First-principles data

Compound  Symmetry  Case  Method  Remark  Result  observed
Mo1 S6 Sn1 W1  Cm  -  rVV10  doubtful: the gap is so narrow that the bands may be inverted  harmonic mean of the directional hole effective masses 0.698 m₀  -
Ge1 Ni1 O3  R3̄  -  r2SCAN meta-GGA  doubtful  harmonic mean of the directional hole effective masses 4.049 m₀  -
Cu1 Ga1 O4 Sn2  C2/m  -  r²SCAN+D3(BJ)-ATM  -  harmonic mean of the directional hole effective masses 1.013 m₀  -
Cs1 O1 Rb1  R3m  -  r2SCAN meta-GGA  doubtful: it relaxed to a cell whose proportions differ from the given one's by over 8%  harmonic mean of the directional hole effective masses 4.686 m₀; G_VRH 5.04 GPa; aggregate Young's modulus Y (VRH) 12.81 GPa; C11 25.77 GPa; C12 8.57 GPa  -
Al1 Cl6 Co1  C2  -  rVV10  doubtful  harmonic mean of the directional hole effective masses 3.754 m₀  -
SiC  R3m  -  rVV10  -  harmonic mean of the directional hole effective masses 0.669 m₀  SiC (phase not stated): hole mass = 1 m_e
La1 O4 Y1  Cm  -  r²SCAN+D3(BJ)  -  harmonic mean of the directional hole effective masses 1.634 m₀  -
orthorhombic SiP2  Pnma  sheet, 3 layers  rVV10  -  harmonic mean of the directional hole effective masses 0.605 m₀  -
Ba1 O9 Si3 Sr2  R3m  -  revTPSS  -  harmonic mean of the directional hole effective masses 1.536 m₀  -
Br6 Hg2 K1 Na1  R3̄  -  DFT-LDA  doubtful  harmonic mean of the directional hole effective masses 1.587 m₀  -
Ga2 In4 Se3 Te3  Cm  -  r²SCAN+D3(BJ)  -  harmonic mean of the directional hole effective masses 0.235 m₀  -
Hf1 Se4 Te1  P2/m  two-dimensional crystal, 4 ML  HSE06+D3(BJ)  doubtful  harmonic mean of the directional hole effective masses 0.146 m₀  -
Ag1 Co1 F4  Cmmm  -  r²SCAN+rVV10  not the ground state; doubtful  harmonic mean of the directional hole effective masses 1.681 m₀  -
LaBiPbSnO6  R3  -  mBJ  doubtful  harmonic mean of the directional hole effective masses 3.823 m₀  -
Cd2 Pb1 Rb4 Sn1  Amm2  -  HSE06 hybrid DFT  -  harmonic mean of the directional hole effective masses 0.875 m₀  -
P1 Sb1 Sn1 Sr2  Cm  -  LAK  -  harmonic mean of the directional hole effective masses 0.286 m₀  -